First-principles data

Y4V3SiO16 (Cm); r2SCAN+U; rigidity modulus: 51 GPa; E-modulus: 137 GPa
Sc2In2C (P-3m1); r2SCAN+rVV10; rigidity modulus: 53 GPa; E-modulus: 133 GPa
CdSnF6 (R-3); r2SCAN+rVV10; rigidity modulus: 18 GPa; E-modulus: 44 GPa
Hf6O11(CO3) (P-1); DFT (PBEsol); rigidity modulus: 66 GPa; E-modulus: 167 GPa
CoTe (cobalt(II) telluride) (P6_3/mmc); DFT (r2SCAN); rigidity modulus: 45 GPa; E-modulus: 114 GPa
CsNi20Sn4Te8 (Cmmm); r2SCAN+rVV10; rigidity modulus: 17 GPa; E-modulus: 42 GPa
Sr2Ta2O7 (strontium pyrotantalate) (P2_1/c); DFT (r2SCAN); rigidity modulus: 76 GPa; E-modulus: 189 GPa
KTa3O8 (Cmcm); r2SCAN+rVV10; rigidity modulus: 28 GPa; E-modulus: 75 GPa
BaAu2SnSe4 (Pban); DFT (r2SCAN); rigidity modulus: 12 GPa; E-modulus: 31 GPa
Ca3GeSe3S (Pmn2_1); r2SCAN+rVV10; rigidity modulus: 36 GPa; E-modulus: 87 GPa
CuPt2O6 (Pnnm); DFT (r2SCAN); rigidity modulus: 94 GPa; E-modulus: 245 GPa
CaPdZnSi2 (I-4m2); DFT (r2SCAN); rigidity modulus: 54 GPa; E-modulus: 138 GPa